Crystal	Symmetry	Case	Theory	Result
Cd4Se3Te	Pm, monoclinic	neutral Se vacancy (site 3 of 3), 32-atom supercell	evGW@r2SCAN	theoretical max. energy gap near E_F 2.151 eV; theoretical energy gap between occupied and unoccupied states 2.151 eV
alpha-V2O5	Pmmn	P substituting for O (2-fold site), 1 in 20	vdW-DF-C09	M_tot per cell 2.996 μB; max. atomic spin moment m_s 1.260 μB